With optB88-vdW//rev-vdW-DF2, we obtain for TiNCl₂ on the mixed nitrogen/titanium-terminated TiN (100) surface (remark: the same calculation in rev-vdW-DF2 missed its lab check) a formation energy relative to Ti(s), HCl(g), NH₃(g) and H₂(g) of -4.99 eV. Calculations on the CF₃C(O)CC(CF₃)O adsorbate on Ir(211) with rev-vdW-DF2 (remark: this method missed its lab check) yield a formation energy with H₂O(g), CH₄(g), HF(g) and H₂(g) as reference species of 8.19 eV. With HISS, we obtain for V_O filled by two H in low-density amorphous InGaZnO₄ (mass density 5.24 g/cm³) (site-averaged, Fermi level at the conduction band minimum (n-type limit), ½O₂ and ½H₂ references) (remark: a learned potential made the glass; not checked against measurements) an E_f (q = +2) of 4.04 eV and an E_f (q = 0) of 4.06 eV. Calculations on a single N-for-O substitution in an amorphous oxide with cation composition In:Ga:Zn = 3:1:1 (O site with Zn–O = 2.07 Å and In–O = 2.12, 2.16, 2.22 Å before defect formation, EF = E_CBM, chemical potentials from ½N₂ and ½O₂) with HISS (remark: a learned potential made the glass; not checked against measurements, and a related check on crystals missed; one site in one model) yield an E_f (q = +1) of 6.32 eV and an E_f (q = -1) of 3.76 eV.